Simulation summary

r2SCAN run on As2BaO8Pu [C2/m, monoclinic] finished: total magnetic moment per atom = 0.33 μ_B/atom
HSE06 run on C13H14O6 [P-1, triclinic] finished: theoretical direct gap Eg^dir = 4.41 eV, theoretical SOC-corrected band gap = 4.40 eV
r2SCAN shifted to the HSE06 gap run on K3RuO4F [I4/mcm] finished: refractive index extrapolated to infinite wavelength = 1.79, optical permittivity ε_opt = 3.19, optical constant n at 589 nm = 1.85, birefringence Δn at long wavelengths = 0.057, birefringence at 589 nm = 0.075, photon energy hν at the 1 per micron onset of direct absorption = 2.78 eV
r2SCAN run on HfN3Y2 [P-3m1, trigonal] finished: ρλ product along the least favorable axis = 21.5 ×10⁻¹⁶ Ω m²